Relaxed structures from a DFT study of these cases:
- an O vacancy with 2 N in place of 2 O beside it near the interface of amorphous Al2O3 on monolayer MoS2
- an O vacancy near the interface of amorphous Al2O3 on monolayer MoS2

They can include metastable forms and reference structures, such as a clean host or a free molecule. Learned potentials proposed many of the starting structures, and made any amorphous part.

A periodic cell (Al60H8Mo16N2O91S32, charge +2, net moment 2 μB), relaxed in HSE06+D3(BJ):
209
Lattice="12.6898 0 0 0 10.9897 0 0 0 19.6064" pbc="T T T"
S 0.364 7.276 1.548
S 0.343 1.791 1.613
S 3.543 1.779 1.56
S 6.711 1.776 1.554
S 9.877 1.774 1.559
S 1.944 4.526 1.574
S 5.12 4.52 1.556
S 8.29 4.522 1.551
S 11.47 4.524 1.551
S 3.541 7.266 1.558
S 6.702 7.269 1.559
S 9.865 7.28 1.556
S 1.958 10.011 1.584
S 5.126 10.013 1.564
S 8.29 10.015 1.564
S 11.438 10.014 1.579
Mo 1.956 0.868 3.101
Mo 5.127 0.861 3.093
Mo 8.29 0.86 3.098
Mo 11.453 0.856 3.11
Mo 0.354 3.627 3.123
Mo 3.539 3.607 3.103
Mo 6.708 3.605 3.095
Mo 9.882 3.615 3.091
Mo 5.121 6.348 3.097
Mo 8.287 6.349 3.091
Mo 1.949 6.362 3.095
Mo 11.463 6.359 3.077
Mo 0.346 9.095 3.101
Mo 3.546 9.09 3.102
Mo 6.71 9.099 3.103
Mo 9.867 9.102 3.112
S 0.361 1.779 4.642
S 3.548 1.77 4.623
S 6.709 1.776 4.636
S 9.873 1.788 4.627
S 1.952 4.539 4.646
S 5.127 4.517 4.635
S 8.294 4.519 4.632
S 11.452 4.556 4.622
S 0.355 7.262 4.626
S 3.539 7.263 4.638
S 6.703 7.263 4.634
S 9.875 7.26 4.631
S 1.941 10.009 4.61
S 5.125 10.02 4.637
S 8.285 10.023 4.646
S 11.458 10.013 4.645
H 1.991 10.361 6.738
H 8.657 6.853 6.819
O 11.466 3.271 7.168
H 3.291 2.194 7.32
O 2.333 2.498 7.41
H 9.445 0.114 7.554
O 0.34 8.596 7.6
O 2.274 10.694 7.608
O 9.389 1.087 7.69
O 4.862 2.102 7.745
O 8.372 7.082 7.711
O 12.332 0.526 7.86
Al 11.028 1.787 7.895
O 6.798 4.556 7.903
O 10.233 9.52 7.86
O 4.025 4.891 7.974
N 1.06 5.34 7.96
O 2.862 7.714 8.215
Al 11.925 9.755 8.212
Al 1.286 1.214 8.258
Al 5.404 3.668 8.336
Al 2.462 4.086 8.251
Al 12.316 4.157 8.342
Al 1.051 7.221 8.309
O 4.931 9.93 8.415
O 5.721 7.172 8.541
Al 7.167 6.047 8.585
Al 9.25 8.371 8.648
Al 3.152 9.461 8.561
Al 5.39 0.714 8.654
Al 4.086 6.506 8.693
O 7.009 1.063 9.178
O 0.514 2.766 9.159
Al 5.989 8.749 9.31
Al 8.773 1.47 9.43
O 7.734 9.033 9.542
O 10.557 2.154 9.585
O 2.124 0.999 9.791
N 10.135 7.288 9.835
O 11.61 4.654 9.859
O 0.316 7.172 9.935
O 2.766 3.833 9.967
O 12.17 9.829 10.053
O 5.395 3.595 10.158
O 9.485 0.035 10.29
O 4.821 0.864 10.349
O 7.598 6.128 10.308
O 2.77 9.495 10.285
O 3.759 6.342 10.437
Al 1.744 2.562 10.58
O 8.055 2.573 10.671
Al 11.695 2.967 10.732
Al 11.557 6.228 10.688
Al 6.255 2.028 10.8
Al 11.152 0.019 10.932
Al 3.268 0.26 10.945
O 5.213 8.631 10.885
Al 4.042 4.585 11.039
Al 0.454 8.623 10.964
Al 8.34 9.963 11.03
O 12.319 1.235 11.354
Al 8.96 7.04 11.366
Al 3.484 7.904 11.447
O 0.572 3.271 11.757
Al 6.833 5.563 11.786
O 7.053 10.839 11.831
O 9.24 8.733 11.885
O 10.236 6.026 12.002
O 2.599 1.685 12.075
Al 8.819 3.087 12.129
O 10.561 3.382 12.105
O 1.75 8.004 12.067
Al 5.671 9.825 12.12
O 12.59 5.673 12.219
O 5.272 5.027 12.341
O 12.009 8.291 12.326
O 3.993 10.376 12.404
O 2.907 4.337 12.494
O 5.967 2.2 12.596
O 10.648 10.684 12.611
O 7.657 4.266 12.705
O 7.767 6.733 12.731
Al 0.68 1.614 12.821
Al 1.046 4.444 13.051
Al 10.952 4.855 13.09
Al 0.542 7.1 13.133
O 4.016 7.262 13.106
O 8.786 1.697 13.191
Al 10.597 9.009 13.199
O 6.232 8.86 13.431
O 1.357 0.037 13.622
Al 3.183 2.705 13.597
Al 10.311 0.999 13.715
Al 7.097 1.272 13.72
Al 6.051 3.81 13.734
Al 3.529 5.626 13.77
Al 3.1 10.769 13.837
O 1.688 5.878 13.998
O 11.982 1.543 14.06
O 1.456 2.862 14.072
Al 8.092 5.699 14.129
O 12.201 4.359 14.303
O 9.617 4.766 14.3
Al 4.867 8.192 14.348
O 4.281 3.898 14.457
O 3.725 1.244 14.573
O 12.195 7.124 14.644
O 9.452 8.551 14.563
O 6.846 2.623 14.848
O 6.527 5.26 14.789
O 11.691 9.709 14.85
O 6.946 10.887 14.822
Al 7.44 9.103 14.883
O 3.619 9.439 14.893
Al 0.251 10.93 15.009
O 9.778 0.418 15.237
Al 12.553 2.816 15.364
O 3.842 6.121 15.526
Al 12.663 5.629 15.697
O 5.996 8.26 15.679
O 8.395 6.53 15.76
Al 10.011 7.158 15.873
Al 9.843 4.343 16.041
Al 12.552 8.349 15.954
O 1.154 9.601 16.062
Al 10.038 9.81 16.077
O 0.506 1.269 16.191
O 10.765 2.825 16.21
Al 4.086 1.402 16.327
Al 4.26 4.452 16.309
O 10.941 5.691 16.386
O 0.616 4.103 16.481
Al 2.865 9.531 16.489
O 8.251 9.627 16.476
Al 6.957 2.756 16.619
Al 7.005 5.491 16.611
O 0.991 6.947 16.6
Al 7.056 0.019 16.702
Al 9.83 1.4 16.698
O 3.296 2.92 16.659
O 8.27 4.121 16.789
Al 2.723 6.663 16.843
O 10.926 8.352 16.777
O 5.718 1.292 16.868
O 5.806 4.089 16.991
O 2.998 0.191 17.142
O 8.137 1.447 17.149
O 3.62 8.162 17.323
Al 5.562 8.08 17.352
O 10.573 0.006 17.489
Al 1.982 3.74 17.486
Al 1.365 0.795 17.634
O 2.986 5.15 17.666
O 6.279 6.609 17.752
O 5.984 9.788 17.823
H 11.352 10.855 18.061
O 1.544 2.365 18.526
H 5.554 10.215 18.569
O 0.346 10.778 18.568
H 1.012 2.385 19.341
H 0.627 10.234 19.301

A periodic cell (Al60H8Mo16N2O91S32, charge +2), relaxed in HSE06+D3(BJ):
209
Lattice="12.6898 0 0 0 10.9897 0 0 0 19.6064" pbc="T T T"
S 3.63 1.842 1.564
S 6.802 1.841 1.57
S 9.967 1.84 1.583
S 0.424 1.854 1.639
S 2.027 4.588 1.582
S 5.215 4.585 1.565
S 8.383 4.588 1.573
S 11.559 4.59 1.573
S 0.45 7.336 1.565
S 3.63 7.324 1.567
S 6.795 7.334 1.578
S 9.957 7.343 1.58
S 2.046 10.077 1.587
S 5.22 10.077 1.573
S 8.383 10.078 1.587
S 11.52 10.075 1.602
Mo 2.046 0.932 3.109
Mo 5.212 0.925 3.103
Mo 8.378 0.925 3.116
Mo 11.542 0.915 3.133
Mo 0.445 3.692 3.141
Mo 3.627 3.671 3.103
Mo 6.797 3.671 3.111
Mo 9.974 3.682 3.115
Mo 2.039 6.423 3.11
Mo 5.21 6.411 3.11
Mo 8.377 6.414 3.113
Mo 11.554 6.422 3.102
Mo 0.437 9.16 3.11
Mo 3.638 9.153 3.105
Mo 6.797 9.164 3.12
Mo 9.958 9.163 3.139
S 3.633 1.841 4.634
S 9.966 1.852 4.644
S 5.209 4.58 4.646
S 0.448 7.331 4.647
S 3.627 7.328 4.65
S 2.039 10.071 4.61
S 5.208 10.085 4.647
S 0.454 1.841 4.66
S 6.789 1.841 4.65
S 2.052 4.598 4.652
S 8.382 4.584 4.654
S 11.548 4.619 4.65
S 6.788 7.327 4.652
S 9.967 7.319 4.655
S 8.371 10.086 4.668
S 11.554 10.072 4.667
H 2.176 10.764 6.603
H 8.831 0.869 6.948
H 8.8 6.622 6.88
O 11.446 3.371 7.192
H 3.168 2.266 7.369
O 2.227 2.618 7.423
O 2.281 10.947 7.55
O 9.274 1.315 7.665
O 4.776 2.059 7.746
O 8.499 6.905 7.751
O 10.47 9.232 7.751
O 12.255 0.591 7.869
Al 10.968 1.896 7.893
O 6.765 4.469 7.925
N 1.015 5.386 7.892
O 0.796 8.825 7.914
O 4.02 4.859 7.966
Al 1.19 1.347 8.245
Al 2.357 4.239 8.214
Al 5.338 3.607 8.333
Al 12.306 4.325 8.345
Al 12.019 9.798 8.272
Al 1.091 7.096 8.396
O 2.893 7.631 8.368
O 4.753 9.916 8.391
O 5.75 7.11 8.501
Al 9.246 8.365 8.549
Al 2.568 9.408 8.461
Al 5.252 0.646 8.641
Al 7.17 5.967 8.568
Al 4.127 6.443 8.705
O 6.913 1.02 9.171
O 0.341 2.82 9.242
Al 5.833 8.751 9.168
O 7.624 9.04 9.269
Al 8.691 1.508 9.405
O 10.413 2.242 9.551
O 2.023 1.104 9.776
O 11.49 4.795 9.866
O 2.707 3.858 9.953
O 0.245 7.264 9.966
N 9.954 7.638 10.095
O 12.163 9.858 10.082
O 9.46 0.031 10.199
O 5.346 3.501 10.168
O 2.314 9.626 10.233
O 7.562 5.971 10.316
O 4.734 0.792 10.369
O 3.912 6.187 10.467
Al 1.659 2.634 10.564
O 7.966 2.526 10.691
Al 11.604 3.007 10.662
Al 8.259 9.903 10.723
Al 6.19 1.939 10.782
Al 11.575 6.346 10.76
O 5.089 8.565 10.819
Al 3.119 0.251 10.892
Al 0.71 8.746 10.892
Al 4.013 4.45 11.041
Al 11.072 10.895 10.974
O 9.367 8.542 11.267
O 12.098 1.23 11.432
Al 8.843 6.822 11.354
Al 3.627 7.611 11.52
O 7.046 10.655 11.688
O 0.484 3.245 11.78
Al 6.754 5.434 11.781
O 1.925 7.841 12.011
Al 5.582 9.8 12.021
O 2.51 1.658 12.083
Al 8.786 3.027 12.117
O 10.491 3.43 12.067
O 10.254 6.108 12.07
O 12.605 5.689 12.237
O 3.898 10.322 12.34
O 5.239 4.859 12.377
O 12.265 8.399 12.357
O 2.862 4.275 12.525
O 5.971 2.088 12.61
O 10.524 10.475 12.639
O 7.644 4.215 12.731
O 7.679 6.684 12.707
Al 0.593 1.585 12.794
Al 1.003 4.407 13.058
Al 10.922 4.842 13.083
Al 0.658 7.09 13.099
O 8.785 1.623 13.171
O 4.095 7.087 13.184
O 6.147 8.877 13.393
Al 10.98 8.954 13.441
Al 3.112 2.64 13.609
O 1.314 10.982 13.613
Al 10.289 0.876 13.693
Al 7.106 1.256 13.752
Al 6.015 3.744 13.757
Al 3.059 10.722 13.796
Al 3.514 5.498 13.857
O 11.94 1.472 14.09
O 1.391 2.815 14.089
Al 8.052 5.656 14.126
O 1.67 5.808 14.064
O 12.17 4.34 14.29
O 9.59 4.75 14.297
Al 4.834 8.175 14.343
O 4.247 3.809 14.496
O 9.58 8.431 14.473
O 3.674 1.183 14.581
O 12.269 7.194 14.615
O 6.494 5.211 14.8
Al 7.354 9.094 14.845
O 6.919 10.862 14.817
O 6.857 2.596 14.867
O 3.572 9.387 14.869
O 11.723 9.732 14.927
Al 0.286 10.944 15.048
O 9.753 0.373 15.247
Al 12.54 2.795 15.364
Al 0.011 5.621 15.642
O 3.806 6.016 15.602
O 8.361 6.518 15.741
O 5.961 8.237 15.665
Al 9.99 7.138 15.826
Al 9.849 4.329 16.029
Al 12.581 8.314 16.028
O 1.159 9.586 16.1
Al 10.029 9.784 16.109
O 0.518 1.265 16.222
O 10.76 2.805 16.218
Al 4.067 1.362 16.329
O 10.954 5.691 16.318
Al 4.242 4.389 16.384
O 8.24 9.555 16.402
O 0.613 4.091 16.466
Al 2.869 9.497 16.494
Al 6.958 2.723 16.638
Al 6.997 5.455 16.611
O 0.992 6.917 16.635
Al 9.826 1.38 16.692
O 3.275 2.872 16.701
Al 7.048 10.972 16.697
O 8.276 4.097 16.785
O 10.912 8.319 16.772
O 5.709 1.253 16.855
Al 2.717 6.608 16.91
O 5.809 4.044 17.023
O 3.002 0.15 17.162
O 8.131 1.401 17.15
O 3.625 8.126 17.326
Al 5.556 8.045 17.35
Al 1.946 3.704 17.511
O 10.552 10.969 17.501
Al 1.37 0.763 17.665
O 6.27 6.576 17.743
O 2.959 5.098 17.75
O 6.009 9.749 17.818
H 11.334 10.833 18.072
O 1.518 2.333 18.549
H 5.617 10.162 18.595
O 0.328 10.737 18.566
H 0.577 10.243 19.345
H 1.009 2.345 19.383

A periodic cell (Al60H8Mo16N2O91S32, charge +1, net moment 1 μB), relaxed in HSE06+D3(BJ):
209
Lattice="12.6898 0 0 0 10.9897 0 0 0 19.6064" pbc="T T T"
S 0.361 1.714 1.616
S 3.559 1.694 1.561
S 6.729 1.695 1.562
S 9.894 1.696 1.567
S 5.142 4.442 1.557
S 8.309 4.443 1.561
S 11.487 4.447 1.56
S 1.96 4.45 1.572
S 0.378 7.193 1.554
S 3.557 7.186 1.562
S 6.722 7.19 1.568
S 9.884 7.198 1.569
S 1.974 9.931 1.585
S 5.143 9.933 1.571
S 8.308 9.935 1.573
S 11.454 9.935 1.584
Mo 1.972 0.788 3.104
Mo 5.142 0.781 3.1
Mo 8.308 0.78 3.106
Mo 11.472 0.778 3.115
Mo 0.376 3.548 3.125
Mo 3.556 3.527 3.095
Mo 6.726 3.526 3.101
Mo 9.901 3.535 3.1
Mo 1.966 6.281 3.101
Mo 5.137 6.268 3.101
Mo 8.304 6.269 3.102
Mo 11.483 6.278 3.091
Mo 0.364 9.015 3.101
Mo 3.561 9.01 3.106
Mo 6.726 9.019 3.11
Mo 9.885 9.023 3.121
S 0.38 1.703 4.648
S 3.56 1.695 4.629
S 6.724 1.697 4.643
S 9.893 1.708 4.636
S 5.138 4.435 4.637
S 8.312 4.438 4.642
S 1.978 4.455 4.642
S 11.476 4.47 4.637
S 0.375 7.186 4.636
S 3.554 7.182 4.644
S 6.716 7.183 4.641
S 9.894 7.18 4.642
S 1.955 9.928 4.614
S 5.139 9.94 4.644
S 8.302 9.943 4.655
S 11.48 9.934 4.651
H 8.686 6.842 6.837
H 1.882 10.31 6.8
O 11.399 3.305 7.287
H 3.264 2.243 7.359
O 2.308 2.538 7.438
H 9.48 0.155 7.579
O 0.341 8.58 7.628
O 2.252 10.701 7.609
O 9.415 1.131 7.722
O 4.857 2.123 7.748
O 8.339 7.118 7.693
O 12.351 0.524 7.838
O 10.222 9.536 7.834
O 6.777 4.578 7.879
N 1.052 5.353 7.908
Al 11.075 1.792 7.973
O 4.02 4.916 7.98
Al 2.389 4.194 8.237
O 2.843 7.74 8.231
Al 11.922 9.748 8.208
Al 1.292 1.238 8.27
Al 5.373 3.702 8.33
Al 12.379 4.245 8.343
Al 1 7.123 8.302
O 4.904 9.954 8.415
O 5.688 7.188 8.534
Al 7.136 6.072 8.564
Al 9.226 8.404 8.639
Al 3.118 9.467 8.569
Al 5.358 0.733 8.658
Al 4.042 6.527 8.691
O 6.983 1.066 9.174
O 0.477 2.747 9.207
Al 5.952 8.761 9.303
Al 8.732 1.412 9.432
O 7.695 9.027 9.537
O 10.661 1.919 9.739
O 2.154 1.01 9.79
N 10.093 7.293 9.813
O 11.553 4.615 9.873
O 0.221 7.21 9.949
O 2.79 3.824 9.958
O 12.114 9.89 10.04
O 5.418 3.638 10.161
O 9.415 10.956 10.241
O 7.579 6.134 10.285
O 2.803 9.522 10.305
O 4.823 0.895 10.362
O 3.742 6.369 10.446
Al 1.758 2.571 10.576
O 8.081 2.577 10.643
Al 11.521 6.209 10.649
Al 11.77 2.974 10.737
Al 11.116 0.201 10.826
Al 6.248 2.063 10.785
O 5.21 8.649 10.891
Al 3.277 0.276 10.954
Al 4.024 4.61 11.024
Al 0.351 8.655 10.956
Al 8.299 9.942 11.036
Al 8.941 7.043 11.345
O 12.428 1.224 11.397
Al 3.438 7.947 11.427
O 0.603 3.309 11.77
Al 6.815 5.569 11.758
O 9.206 8.731 11.892
O 7.046 10.853 11.856
O 10.2 5.998 11.967
O 1.694 8.044 12.043
O 2.617 1.708 12.093
Al 8.834 3.108 12.105
O 10.589 3.354 12.119
Al 5.664 9.833 12.126
O 12.556 5.691 12.23
O 5.258 5.053 12.345
O 11.96 8.326 12.348
O 4.002 10.405 12.422
O 2.902 4.375 12.502
O 10.612 10.765 12.539
O 5.968 2.232 12.584
O 7.657 4.28 12.678
O 7.745 6.743 12.705
Al 0.721 1.632 12.841
Al 1.048 4.479 13.054
Al 10.961 4.862 13.069
Al 0.502 7.137 13.118
O 3.984 7.312 13.098
Al 10.553 9.092 13.142
O 8.775 1.737 13.188
O 6.23 8.87 13.435
Al 3.192 2.739 13.599
O 1.384 0.07 13.665
Al 10.321 1.052 13.685
Al 7.093 1.293 13.702
Al 6.051 3.835 13.72
Al 3.522 5.668 13.749
Al 3.119 10.805 13.854
O 1.671 5.922 13.997
O 12.001 1.562 14.076
O 1.471 2.896 14.091
Al 8.097 5.718 14.097
O 12.203 4.382 14.308
O 9.623 4.787 14.284
Al 4.858 8.212 14.349
O 4.284 3.931 14.46
O 9.448 8.617 14.543
O 3.746 1.281 14.585
O 12.168 7.152 14.65
O 6.836 2.645 14.838
O 6.54 5.282 14.776
O 11.693 9.759 14.848
O 6.935 10.916 14.818
Al 7.438 9.132 14.878
O 3.624 9.47 14.909
Al 0.249 10.978 15.021
O 9.778 0.459 15.208
Al 12.564 2.849 15.366
O 3.85 6.166 15.509
Al 12.668 5.661 15.688
O 8.413 6.569 15.72
O 5.993 8.288 15.679
Al 10.04 7.187 15.822
Al 12.547 8.391 15.944
Al 9.851 4.375 16.026
Al 10.04 9.843 16.042
O 1.149 9.638 16.086
O 0.513 1.31 16.212
O 10.771 2.858 16.207
Al 4.095 1.436 16.336
Al 4.267 4.486 16.294
O 10.945 5.717 16.381
O 0.622 4.14 16.487
Al 2.863 9.564 16.498
O 8.253 9.667 16.468
Al 6.962 2.793 16.605
Al 7.019 5.53 16.588
O 0.995 6.984 16.588
Al 7.061 0.055 16.691
Al 9.834 1.431 16.673
O 3.308 2.954 16.669
O 8.277 4.159 16.773
Al 2.725 6.7 16.826
O 10.92 8.385 16.759
O 5.726 1.327 16.88
O 5.814 4.129 16.98
O 8.144 1.484 17.134
O 3.006 0.225 17.153
Al 5.568 8.111 17.35
O 3.623 8.192 17.329
O 10.579 0.038 17.463
Al 1.991 3.776 17.486
Al 1.372 0.829 17.647
O 2.994 5.189 17.65
O 6.301 6.644 17.74
O 5.989 9.819 17.821
H 11.346 10.885 18.047
O 1.558 2.404 18.536
H 5.559 10.247 18.566
O 0.354 10.818 18.588
H 0.635 10.26 19.311
H 1.032 2.424 19.354

A periodic cell (Al60H8Mo16N2O91S32, charge +1, net moment 1 μB), relaxed in HSE06+D3(BJ):
209
Lattice="12.6898 0 0 0 10.9897 0 0 0 19.6064" pbc="T T T"
S 0.439 1.714 1.633
S 3.641 1.7 1.564
S 6.812 1.698 1.568
S 9.981 1.698 1.581
S 5.226 4.442 1.562
S 8.395 4.445 1.57
S 11.571 4.449 1.572
S 2.04 4.45 1.582
S 0.461 7.196 1.565
S 3.64 7.184 1.563
S 6.808 7.189 1.57
S 9.97 7.2 1.578
S 2.056 9.936 1.585
S 5.229 9.937 1.566
S 8.395 9.936 1.577
S 11.537 9.937 1.596
Mo 2.058 0.792 3.108
Mo 5.223 0.781 3.102
Mo 8.39 0.779 3.111
Mo 11.556 0.775 3.132
Mo 3.639 3.53 3.103
Mo 6.809 3.529 3.109
Mo 9.984 3.54 3.113
Mo 0.459 3.551 3.139
Mo 2.051 6.284 3.108
Mo 5.221 6.269 3.104
Mo 8.388 6.273 3.11
Mo 11.566 6.281 3.102
Mo 0.448 9.02 3.109
Mo 3.65 9.012 3.102
Mo 6.809 9.022 3.11
Mo 9.969 9.024 3.131
S 3.645 1.698 4.634
S 6.803 1.697 4.647
S 9.974 1.707 4.643
S 5.221 4.441 4.644
S 11.559 4.475 4.648
S 0.461 7.192 4.646
S 3.641 7.188 4.647
S 6.797 7.188 4.644
S 2.054 9.928 4.611
S 5.223 9.94 4.643
S 0.467 1.702 4.659
S 8.392 4.443 4.652
S 2.064 4.46 4.651
S 9.977 7.182 4.652
S 8.381 9.941 4.661
S 11.564 9.931 4.664
H 2.22 10.722 6.585
H 8.731 6.708 6.893
H 8.743 1.456 6.966
O 11.374 3.348 7.274
H 3.237 2.289 7.39
O 2.274 2.621 7.398
O 2.28 10.891 7.537
O 8.357 7.03 7.718
O 12.292 0.574 7.84
O 9.28 1.429 7.755
O 4.763 2.097 7.769
O 10.359 9.313 7.787
N 0.994 5.359 7.89
O 0.656 8.78 7.899
Al 11.012 1.85 7.978
O 6.756 4.515 7.957
O 4.009 4.906 7.999
Al 1.239 1.353 8.223
Al 2.363 4.233 8.236
O 2.806 7.649 8.335
Al 11.926 9.806 8.278
O 5.049 9.971 8.288
Al 5.336 3.642 8.374
Al 12.319 4.28 8.363
Al 1.018 7.055 8.421
O 5.707 7.143 8.543
Al 2.311 9.361 8.464
Al 5.294 0.671 8.64
Al 7.136 6.023 8.609
Al 9.241 8.347 8.637
Al 4.079 6.506 8.731
O 6.901 1.152 9.173
O 0.408 2.799 9.207
Al 5.895 8.779 9.209
Al 8.653 1.448 9.465
O 7.675 8.958 9.532
O 2.114 1.124 9.725
O 10.611 1.929 9.74
O 11.517 4.665 9.901
N 10.074 7.263 9.861
O 2.721 3.876 9.969
O 0.226 7.255 9.998
O 12.066 9.912 10.069
O 5.335 3.508 10.192
O 2.224 9.631 10.218
O 9.376 10.952 10.181
O 7.579 6.088 10.332
O 4.765 0.72 10.398
O 3.818 6.27 10.486
Al 1.7 2.617 10.576
O 8.039 2.572 10.699
Al 11.721 2.997 10.742
Al 11.524 6.264 10.707
Al 11.069 0.209 10.822
Al 6.222 1.954 10.809
O 5.019 8.665 10.797
Al 3.108 0.242 10.877
Al 0.566 8.776 10.936
Al 8.27 9.918 10.983
Al 4.025 4.521 11.053
O 12.373 1.254 11.393
Al 8.919 7.049 11.383
Al 3.541 7.724 11.532
O 6.996 10.894 11.7
O 0.559 3.326 11.783
Al 6.809 5.548 11.801
O 9.199 8.747 11.887
Al 5.528 9.966 11.936
O 2.547 1.697 12.073
Al 8.817 3.107 12.135
O 10.556 3.399 12.117
O 10.22 6.095 12.075
O 1.822 7.938 12.061
O 12.566 5.705 12.245
O 3.816 10.327 12.332
O 5.272 4.964 12.354
O 12.101 8.42 12.353
O 2.896 4.338 12.536
O 10.582 10.767 12.532
O 5.942 2.184 12.614
O 7.66 4.278 12.728
O 7.706 6.752 12.749
Al 0.677 1.636 12.833
Al 1.029 4.472 13.073
Al 10.949 4.877 13.1
Al 0.537 7.146 13.108
Al 10.598 9.082 13.112
O 8.764 1.726 13.203
O 4.071 7.188 13.179
O 6.159 9.03 13.289
O 1.321 0.057 13.641
Al 3.163 2.709 13.594
Al 10.299 1.031 13.698
Al 7.088 1.306 13.73
Al 6.03 3.812 13.741
Al 3.049 10.786 13.806
Al 3.508 5.59 13.853
O 1.665 5.891 14.037
O 11.968 1.563 14.083
O 1.444 2.874 14.099
Al 8.085 5.689 14.12
Al 4.889 8.314 14.248
O 12.194 4.373 14.317
O 9.613 4.756 14.309
O 4.276 3.871 14.488
O 9.445 8.599 14.511
O 3.708 1.241 14.561
O 12.184 7.149 14.642
O 6.523 5.253 14.805
Al 7.467 9.145 14.795
O 6.954 10.911 14.801
O 6.836 2.641 14.864
O 3.607 9.466 14.862
O 11.661 9.754 14.851
Al 0.216 10.969 15.014
O 9.762 0.453 15.225
Al 12.55 2.836 15.376
O 3.789 6.032 15.605
O 6.025 8.263 15.562
Al 12.681 5.651 15.683
O 8.416 6.532 15.737
Al 10.032 7.169 15.817
Al 12.537 8.37 15.943
Al 9.847 4.364 16.05
Al 10.033 9.826 16.031
O 1.136 9.619 16.058
O 0.496 1.285 16.212
O 10.765 2.844 16.237
Al 4.076 1.399 16.313
Al 4.256 4.424 16.358
O 10.952 5.708 16.378
O 8.246 9.637 16.435
O 0.619 4.12 16.494
Al 2.849 9.526 16.455
Al 6.957 2.764 16.63
Al 7.012 5.494 16.595
O 0.986 6.969 16.614
Al 7.061 0.025 16.669
Al 9.825 1.415 16.693
O 3.287 2.912 16.696
O 8.274 4.131 16.802
O 10.909 8.368 16.752
O 5.711 1.293 16.856
Al 2.705 6.641 16.895
O 5.812 4.09 17.028
O 2.998 0.18 17.132
O 8.131 1.451 17.153
Al 5.565 8.087 17.242
O 3.627 8.162 17.278
O 10.567 0.013 17.473
Al 1.965 3.739 17.518
Al 1.367 0.783 17.634
O 6.281 6.638 17.7
O 5.971 9.787 17.743
O 2.952 5.145 17.769
H 11.333 10.851 18.052
O 1.536 2.348 18.541
H 5.49 10.217 18.454
O 0.362 10.768 18.587
H 0.656 10.188 19.286
H 1.017 2.349 19.363
